DFT results

Al₂TiHf₃C₂ (P3m1) by PET-MAD-S 1.6 (machine-learned potential) => bulk modulus K 132 GPa
ZnMgSSe (P3m1), +0.8% axial strain in the [0001] direction by PBEsol0 => calculated direct band gap 3.616 eV